{"compound": "α-cristobalite SiO2(101) with 4.9 single silanols per nm²", "system": "reaction O-Si(OEt)3* → O-SiH(OEt)2* + MeCH=O (β-hydride elimination; following O-H* + Si(OEt)4 → O-Si(OEt)3* + EtOH; the grafted Si is bonded to one O of the surface), 1.63 nm² cell", "method": "transition-state theory on r2SCAN+rVV10", "remark": "not checked against measurements", "common logarithm of the reaction rate constant over the barrier (s⁻¹) at T = 100 °C": -28.4, "common logarithm of the reaction rate constant over the barrier (s⁻¹) at T = 200 °C": -19.7, "common logarithm of the reaction rate constant over the barrier (s⁻¹) at T = 300 °C": -14.0, "common logarithm of the reaction rate constant over the barrier (s⁻¹) at T = 400 °C": -9.9}
{"compound": "Ge(110) covered by 1 ML F (one per top Ge atom)", "system": "etch step (*Ge)GeF3 + Br(g) → *Ge• + GeBrF3(g) (Br• breaking the last Ge-Ge back bond; once the site has reacted with 2 F2), periodic surface cell, 1.36 nm² in area", "method": "transition-state theory on HSE06-D3(BJ)//r2SCAN+rVV10", "remark": "this method missed its lab check on barriers; semilocal DFT tends to lower or remove radicals' barriers", "log10 of the kinetic constant in s⁻¹ for the adsorbed molecule passing over the barrier at 25 °C": 5.8, "log10 of the kinetic constant in s⁻¹ for the adsorbed molecule passing over the barrier at 250 °C": 8.6}